First-principles data

Calculations on rhombohedral CNH6F (R3m, no. 160) ((0001) in-plane biaxial strain of +1.5%) with HSE06+D3 yield a calculated minimum direct energy gap of 8.455 eV, a strain energy per atom of 0.403 meV atom⁻¹ and a direction-averaged in-plane stress σip (positive for tension) of 0.698 GPa.